DFT results

r2SCAN+rVV10 gives a single W adatom on Ir(100) a nearest-neighbour distance to Ir at the saddle point for the most facile hop of 2.26 angstrom, a height above the topmost atom of the clean surface at the saddle point of the lowest-barrier hop of 1.76 angstrom, a Bader charge in the transition state (TS) of the easiest hop of 0.78 e and a size of the adatom's Hirshfeld spin moment at the activated state of the easiest hop of 0.00 Bohr magnetons.